Computed values

Within r2SCAN+U, strontium mercury nickel fluoride (SrHgNiF6) (space group P-31c, #163) is found to have a net magnetic moment μ of 0.2 μB/atom. AgCuAlF6 (space group P-31c) was studied in r2SCAN, where its net magnetic moment μ equals 0.0 μB/atom. Within r2SCAN, Ta4MoFe3 intermetallic (space group Pmmm, #47) is found to have a net magnetic moment μ of 0.0 μB/atom. Within r2SCAN, MgZr2Ag intermetallic (space group P4mm, #99) is found to have a net magnetic moment μ of 0.0 μB/atom. K3NpV2Se6 (space group C2/m) was studied in r2SCAN+rVV10, where its net magnetic moment μ equals 0.7 μB/atom. Within r2SCAN, V5Ga2Si (space group I4/mcm) is found to have a net magnetic moment μ of 0.0 μB/atom. MgNi2F6 (space group P-31m) was studied in r2SCAN+U, where its net magnetic moment μ equals 0.0 μB/atom. Within r2SCAN+U+rVV10, rubidium potassium chromium chloride (RbK2CrCl6) (space group P21/c, #14) is found to have a net magnetic moment μ of 0.3 μB/atom. Within r2SCAN, ScHfZr2 intermetallic (space group R3m, #160) is found to have a net magnetic moment μ of 0.2 μB/atom. Within r2SCAN, Fe3Pt5 intermetallic (space group Ibam, #72) is found to have a net magnetic moment μ of 1.5 μB/atom. Nb2SbO6 (space group C2/c, #15) was studied in r2SCAN, where its net magnetic moment μ equals 0.1 μB/atom. Within r2SCAN, Li2MgUS4 (space group P2/m) is found to have a net magnetic moment μ of 0.2 μB/atom.